Formula & Space group & Case & Functional & Refractive index at 532 nm, if that lies below the direct gap & Birefringence at 532 nm, if that lies below the direct gap \\
\hline
MoTiZnO$_{6}$ & R3, no. 146 & gap: own, wavelength: 532, thickness: 500 & r²SCAN with independent particles and r²SCANh's gap, at 532 nm & 2.39 & 0.324 \\